Crystal & Case & Method & Remark & Result \\
\hline
CoSi2(111) (bare, Si-Co-Si termination) & surface Co atom (bonded to 7 Si, and to Zn of the adsorbate; 0.6 Å below the adsorbate-free surface's top heavy atom; one of 2 alike) beside reacted ZnEt2 (split into C2H5Zn (on Co and Si) and C2H5 (on Si)), adsorbate coverage of 0.91 per nm² & PBEsol ΔSCF on r²SCAN+rVV10 geometries & its lab check passed, but had no case like this; other products may be lower & Co 2p3/2 binding energy shift relative to the substrate peak -0.27 eV \\
bare Co(0001) surface & surface Co atom (bonded to 9 Co, and to 2 C of the adsorbate; 0.1 Å above the adsorbate-free surface's top heavy atom) beside intact adsorbed aniline, adsorbate coverage of 1.19 per nm² & r²SCAN ΔSCF on r²SCAN+rVV10 geometries & its lab check passed, but had no case like this; about the mean of a spin-split line & Co 2p3/2 binding energy shift relative to the substrate peak -0.07 eV; ΔBE_initial(Co 2p3/2) vs. substrate peak -0.10 eV; core-hole screening contribution to the Co 2p3/2 BE shift relative to the substrate signal 0.03 eV \\
bare RuAl(110) & Co atom (bonded to 7 C, and to 2 Al of the surface) of intact adsorbed CoCp(CO)2, coverage 1.00 per nm² & r²SCAN ΔSCF on r²SCAN+rVV10 geometries & not checked against measurements; less sure for a transition metal in a compound & core-level Co 2p3/2 binding-energy shift (relative to Co bonded to 7 C in gaseous CoCp(CO)2, after adding the adsorbate-free surface's work function) -2.70 eV; initial-state part of the Co 2p3/2 shift (relative to Co bonded to 7 C in gaseous CoCp(CO)2, after adding the adsorbate-free surface's work function) 0.46 eV; final-state (screening) part of the Co 2p3/2 shift (relative to Co bonded to 7 C in gaseous CoCp(CO)2, after adding the adsorbate-free surface's work function) -3.16 eV \\